DFT results

According to PET-OMAD-S (machine-learned potential), Sr4MgSe5 [R-3m] has an elastic stiffness coefficient c44 of 34.09 GPa, an isotropic Poisson ratio (VRH) of 0.262, a longitudinal sound speed in the polycrystalline material of 4.192 km s⁻¹, a shear sound speed (polycrystalline) of 2.379 km s⁻¹ and a Debye temperature from elastic wave velocities of 260.4 K. According to SevenNet-l3i5 (machine-learned potential), AgAl3As2Se2 [P-4m2] has an elastic stiffness coefficient c44 of 10.94 GPa, an isotropic Poisson ratio (VRH) of 0.376, a longitudinal sound speed in the polycrystalline material of 4.256 km s⁻¹, a shear sound speed (polycrystalline) of 1.897 km s⁻¹ and a Debye temperature from elastic wave velocities of 219.2 K. According to DFT (PBEsol), ordered Cd0.2Zn0.8O [R3m] has an elastic stiffness coefficient c44 of 23.76 GPa, an isotropic Poisson ratio (VRH) of 0.388, a longitudinal sound speed in the polycrystalline material of 5.402 km s⁻¹, a shear sound speed (polycrystalline) of 2.308 km s⁻¹ and a Debye temperature from elastic wave velocities of 334.4 K. According to PET-OMat-S (machine-learned potential), Ca2Rh3Cu [R-3m] has an elastic stiffness coefficient c44 of 40.83 GPa, an isotropic Poisson ratio (VRH) of 0.310, a longitudinal sound speed in the polycrystalline material of 4.893 km s⁻¹, a shear sound speed (polycrystalline) of 2.568 km s⁻¹ and a Debye temperature from elastic wave velocities of 328.2 K. At the PET-OMAD-S (machine-learned potential) level, ZrTa2Ru [P4mm] shows an elastic stiffness coefficient c44 of 68.82 GPa, an isotropic Poisson ratio (VRH) of 0.340, a longitudinal sound speed in the polycrystalline material of 4.406 km s⁻¹, a shear sound speed (polycrystalline) of 2.168 km s⁻¹ and a Debye temperature from elastic wave velocities of 279.9 K. According to r2SCAN meta-GGA, SrAuAs [P6_3/mmc] has an elastic stiffness coefficient c44 of 28.35 GPa, an isotropic Poisson ratio (VRH) of 0.258, a longitudinal sound speed in the polycrystalline material of 3.748 km s⁻¹, a shear sound speed (polycrystalline) of 2.142 km s⁻¹ and a Debye temperature from elastic wave velocities of 242.9 K. According to SevenNet-l3i5 (machine-learned potential), NbSiC2 [P63mc] has an elastic stiffness coefficient c44 of 33.46 GPa, an isotropic Poisson ratio (VRH) of 0.350, a longitudinal sound speed in the polycrystalline material of 7.295 km s⁻¹, a shear sound speed (polycrystalline) of 3.501 km s⁻¹ and a Debye temperature from elastic wave velocities of 506.1 K. According to Stillinger-Weber (force field), Cd3Zn3S4Se2 [P3m1] has an elastic stiffness coefficient c44 of 32.18 GPa, an isotropic Poisson ratio (VRH) of 0.276, a longitudinal sound speed in the polycrystalline material of 4.928 km s⁻¹, a shear sound speed (polycrystalline) of 2.743 km s⁻¹ and a Debye temperature from elastic wave velocities of 318.7 K. At the DFT (PBEsol) level, NiIr7 [Fm-3m] shows an elastic stiffness coefficient c44 of 256.4 GPa, a largest local spin magnetic moment μ_spin of 0.888 μB, an isotropic Poisson ratio (VRH) of 0.255, a longitudinal sound speed in the polycrystalline material of 5.512 km s⁻¹, a shear sound speed (polycrystalline) of 3.162 km s⁻¹ and a Debye temperature from elastic wave velocities of 436.7 K. According to PET-OMat-S (machine-learned potential), Sr2LaNi [P4mm] has an elastic stiffness coefficient c44 of 6.80 GPa, an isotropic Poisson ratio (VRH) of 0.328, a longitudinal sound speed in the polycrystalline material of 2.895 km s⁻¹, a shear sound speed (polycrystalline) of 1.465 km s⁻¹ and a Debye temperature from elastic wave velocities of 149.2 K. At the DFT (PBEsol) level, AgCuIn2S4 [I-42m] shows an elastic stiffness coefficient c44 of 29.57 GPa, an isotropic Poisson ratio (VRH) of 0.363, a longitudinal sound speed in the polycrystalline material of 4.460 km s⁻¹, a shear sound speed (polycrystalline) of 2.069 km s⁻¹ and a Debye temperature from elastic wave velocities of 246.8 K. At the PET-OMat-S (machine-learned potential) level, Ga2InSb2 [P-3m1] shows an elastic stiffness coefficient c44 of 16.77 GPa, an isotropic Poisson ratio (VRH) of 0.335, a longitudinal sound speed in the polycrystalline material of 2.886 km s⁻¹, a shear sound speed (polycrystalline) of 1.437 km s⁻¹ and a Debye temperature from elastic wave velocities of 156.6 K. At the SevenNet-l3i5 (machine-learned potential) level, Cd2GeTe4 [I-4] shows an elastic stiffness coefficient c44 of 15.29 GPa, an isotropic Poisson ratio (VRH) of 0.280, a longitudinal sound speed in the polycrystalline material of 2.650 km s⁻¹, a shear sound speed (polycrystalline) of 1.465 km s⁻¹ and a Debye temperature from elastic wave velocities of 148.9 K. According to DFT (PBEsol), ordered GeS0.8Te0.2 [R-3m] has an elastic stiffness coefficient c44 of 71.66 GPa, an isotropic Poisson ratio (VRH) of 0.207, a longitudinal sound speed in the polycrystalline material of 5.137 km s⁻¹, a shear sound speed (polycrystalline) of 3.123 km s⁻¹ and a Debye temperature from elastic wave velocities of 376.8 K. At the MACE-MPA-0 (machine-learned potential) level, ZrCu2Ge2 [I4/mmm] shows an elastic stiffness coefficient c44 of 47.05 GPa, an isotropic Poisson ratio (VRH) of 0.348, a longitudinal sound speed in the polycrystalline material of 4.985 km s⁻¹, a shear sound speed (polycrystalline) of 2.408 km s⁻¹ and a Debye temperature from elastic wave velocities of 322.6 K. According to MACE-MPA-0 (machine-learned potential), NiInSn [I4/mmm] has an elastic stiffness coefficient c44 of 13.21 GPa, an isotropic Poisson ratio (VRH) of 0.352, a longitudinal sound speed in the polycrystalline material of 3.525 km s⁻¹, a shear sound speed (polycrystalline) of 1.684 km s⁻¹ and a Debye temperature from elastic wave velocities of 207.2 K. At the SevenNet-0 (machine-learned potential) level, BaMgGaSn2 [I-4m2] shows an elastic stiffness coefficient c44 of 1.71 GPa, an isotropic Poisson ratio (VRH) of 0.436, a longitudinal sound speed in the polycrystalline material of 2.699 km s⁻¹, a shear sound speed (polycrystalline) of 0.907 km s⁻¹ and a Debye temperature from elastic wave velocities of 99.72 K. According to PET-OMat-S (machine-learned potential), CdSnAsSb [R3m] has an elastic stiffness coefficient c44 of 9.13 GPa, an isotropic Poisson ratio (VRH) of 0.325, a longitudinal sound speed in the polycrystalline material of 3.236 km s⁻¹, a shear sound speed (polycrystalline) of 1.647 km s⁻¹ and a Debye temperature from elastic wave velocities of 171.3 K. At the PET-MAD-S 1.6+D3(BJ) (machine-learned potential) level, ordered AlP0.5As0.5 [R3m] shows an elastic stiffness coefficient c44 of 38.37 GPa, an isotropic Poisson ratio (VRH) of 0.257, a HV (empirical estimate) of 6.606 GPa, a longitudinal sound speed in the polycrystalline material of 6.566 km s⁻¹, a shear sound speed (polycrystalline) of 3.755 km s⁻¹ and a Debye temperature from elastic wave velocities of 447.5 K. At the DFT (PBEsol) level, Sn7SSe5Te [R3m] shows an elastic stiffness coefficient c44 of 50.36 GPa, an isotropic Poisson ratio (VRH) of 0.261, a longitudinal sound speed in the polycrystalline material of 3.940 km s⁻¹, a shear sound speed (polycrystalline) of 2.240 km s⁻¹ and a Debye temperature from elastic wave velocities of 248.6 K. According to PET-OMAD-S (machine-learned potential), Tl2SbBi [I-42d] has an elastic stiffness coefficient c44 of 17.11 GPa, an isotropic Poisson ratio (VRH) of 0.336, a longitudinal sound speed in the polycrystalline material of 2.516 km s⁻¹, a shear sound speed (polycrystalline) of 1.250 km s⁻¹ and a Debye temperature from elastic wave velocities of 124.0 K. At the MACE-MPA-0 (machine-learned potential) level, Nb6Ga2C [P4/mmm] shows an elastic stiffness coefficient c44 of 89.36 GPa, an isotropic Poisson ratio (VRH) of 0.350, a longitudinal sound speed in the polycrystalline material of 5.887 km s⁻¹, a shear sound speed (polycrystalline) of 2.824 km s⁻¹ and a Debye temperature from elastic wave velocities of 374.6 K. According to MACE-MPA-0 (machine-learned potential), CuTaO3 [R-3] (remark: doubtful: the cell is unstable against strain in DFT) has an elastic stiffness coefficient c44 of 2.11 GPa and an isotropic Poisson ratio (VRH) of 0.420. According to PET-OMat-S (machine-learned potential), CdGaBiSe [R3m] has an elastic stiffness coefficient c44 of 14.92 GPa, an isotropic Poisson ratio (VRH) of 0.299, a longitudinal sound speed in the polycrystalline material of 3.149 km s⁻¹, a shear sound speed (polycrystalline) of 1.687 km s⁻¹ and a Debye temperature from elastic wave velocities of 176.7 K.